second transition state in the aqueous cleavage of the Ti-O bond of Ti(OH)3-OSi(OH)3 (a cluster model of a silicate of Ti) by HF2⁻, 3 further explicit waters, etchant at 1 mol/L, a path on which the metal first binds the new group; at this point: Ti-F forms by ωB97M-V/SMD//B3LYP-D4 -> Wiberg index of the developing Ti···F bond 0.07